Computed values

Calculations on a neutral Ag-on-Ge antisite in Ca4Ag3Ge (space group R-3m) (32-atom cell) with DFT-LDA yield an average DOS within approximately ±0.4 eV of the Fermi level of 0.496 states/eV per atom.